When the Σ15 (5-12)[11-2] symmetric tilt grain boundary in rock-salt MgO is calculated with PBEsol (remark: not checked against measurements), the work of separation into two free surfaces is 1.63 J/m².
We ran HSE06 on r2SCAN+rVV10 geometries on antipolar orthorhombic (Pbca) Hf₀.₅Zr₀.₅O₂ doped with 6.25 cat.% Mn, charge-compensated by oxygen vacancies on 3.12% of the O sites (stress-free, one quasi-random Hf15Zr15Mn2O62 cell) (remark: not checked against measurements) and found that its energy of the highest filled state with respect to the polar Pca2_1 phase's, with the anions as the alignment reference is -0.19 eV and its conduction-band offset relative to the polar Pca21 phase (anion-aligned) is 0.00 eV.
When the second transition state in the aqueous cleavage of the Zn-O bond of Zn(OH)(H2O)2-OIn(OH)2(H2O) (a cluster model of an oxide of In, Ga, Zn or Sn, such as IGZO or ITO) by HF2⁻ (3 further explicit waters, etchant at 1 mol/L, a path on which the metal first binds the new group; at this point: Zn-F forms) is calculated with ωB97M-V/SMD//B3LYP-D4, the WBI(Zn–O_leaving) is 0.18, the q_IAO(central Zn) is 1.58 e, the IAO partial charge of the leaving oxygen atom is -1.04 e and the Wiberg index for the partially formed Zn-F bond is 0.04.
When the V_{Si}–Fᵢ pair in 4H-silicon carbide (P6₃mc) (4H polytype, charge -2, spin 1/2, on the quasi-cubic site of Si, about Cs symmetry, nucleus: Si with 4 C at 1.86 to 1.89 Å, 4.55 Å from the atom with the most spin, mean of 2 alike) is calculated with HSE06 (remark: rough, as it's sensitive to the k-mesh; the isotropic part lacks core polarization), the ²⁹Si principal hyperfine coupling constant (smallest in magnitude) is -0.61 MHz, the middle principal silicon-29 HFC value by magnitude is -0.66 MHz and the ²⁹Si principal hyperfine coupling constant of largest magnitude is -5.67 MHz.
When the reaction In(CH3)3(g) + NH2* → NH(In(CH3)2)* + CH4(g) (exchange with a surface group; the two bonds swap partners) at a surface Ga atom on otherwise adsorbate-free GaN(101̄0) surface (a neighbouring N bears H, 1.32 nm² cell) is calculated with transition-state theory on ωB97M-V//r2SCAN+rVV10 (remark: not checked against measurements; a lower path may exist; other bonds change too), the log10 of the reaction rate per free site in s⁻¹ from the gas at 1 Torr and 700 °C is -2.2, the log10 of the reaction rate per free site in s⁻¹ from the gas at 1 Torr and 900 °C is -1.9 and the log10 of the reaction rate per free site in s⁻¹ from the gas at 1 Torr and 1100 °C is -1.7.
When a 5-layer stack of MoS2 in AbA BaB AcA CaC AcA stacking (sites lettered from the bottom, anions in capitals) is calculated with optB86b-vdW (remark: not checked against measurements), the average electrostatic potential at the atoms of layer 2 relative to those of layer 1 (layers numbered from the bottom) is 7.6 mV, the average electrostatic potential at the atoms of layer 3 relative to those of layer 2 (layers numbered from the bottom) is -56.8 mV, the average electrostatic potential at the atoms of layer 4 relative to those of layer 3 (layers numbered from the bottom) is -1.3 mV and the average electrostatic potential at the atoms of layer 5 relative to those of layer 4 (layers numbered from the bottom) is -7.7 mV.
We ran LAK on r2SCAN geometries on an In atom (bonded to 5 O; to 6 O without the defect; 2.39 Å from the defect) at an O vacancy (charge +2; the missing O was bonded to 2 In, 1 Ga and 1 Zn; nearest metals Zn at 2.1 Å, In at 2.4 Å, Ga at 2.5 Å, In at 2.7 Å and Zn at 3.3 Å) in amorphous multicomponent oxide with In, Ga and Zn cations in a mole ratio of 3:1:1 (remark: such values missed their lab check, which had only other elements; a learned potential made the glass; includes a lasting rearrangement of the glass) and found that its ¹¹⁵In NQCC (C_Q) is -157 MHz.
We ran scalar-relativistic r2SCAN on an isolated pair of neutral P and Pt atoms (lowest electronic state found) and found that its energy spacing of the two most stable electronic configurations identified at an interatomic distance of 1.2 Å is 0.38 eV, its energy spacing of the two most stable electronic configurations identified at an interatomic distance of 1.3 Å is 0.89 eV and its energy spacing of the two most stable electronic configurations identified at an interatomic distance of 2 Å is 0.85 eV.
We ran LAK on r2SCAN geometries on an O atom (neighbours Ga at 1.82 Å (which has 4 O), Ga at 1.84 Å (4 O), Ga at 2.01 Å (5 O); 2.35 Å from the defect) at interstitial H (charge -1; as H on metal; nearest metals In at 1.7 Å, Ga at 1.9 Å, Ga at 2.9 Å, In at 3.4 Å and In at 3.5 Å) in non-crystalline InGaZnO₄ (remark: such values missed their lab check; a learned potential made the glass; usually not the lowest form at this charge) and found that its electric quadrupole coupling constant C_Q of the O-17 nucleus is 4.68 MHz and its EFG asymmetry parameter η is 0.66.
When H_i defect in amorphous In-Ga-Zn oxide, cation ratio In:Ga:Zn = 1:4:1 (174-atom sample no. 7, Fermi level at the conduction band minimum, against ½H2) is calculated with r2SCAN (remark: a learned potential made the glass; not checked against measurements), the formation energy of the most favorable site in the +1 charge state is -0.81 eV and the formation energy at the energetically preferred site for net charge -1, taking only the hydride form for the -1 state is 0.36 eV.
When an O atom (bonded to 3 Al at 1.76 to 1.98 Å; 2.6 Å from the defect's centre; 2.0 Å into the amorphous Al2O3 from the interface) at interstitial H (charge +1; 1.5 Å into the amorphous Al2O3 from the interface) in a stack of interface model of orthorhombic Hf₀.₅Zr₀.₅O₂(100) on a-Al₂O₃ is calculated with HSE06 ΔSCF (remark: atoms' shifts narrowly missed their lab check; one small model of the interface; the alloy is an ordered stand-in), the O 1s core-level shift relative to the same atom in the defect-free structure is 0.26 eV.
When the gas-phase dissociation CoHCl2 → CoHCl + Cl is calculated with PBE0-D3(BJ)//ωB97X-D3(BJ) (remark: not checked against measurements), the BDE(0 K) is 2.74 eV.